Mg2SnSiN4 (space group C2, #5) by MACE-MPA-0 (machine-learned potential) => atomic volume 12.6 Å^3/atom
LaCrPb (space group P6_3/mmc, #194) by PBE => atomic volume 27.4 Å^3/atom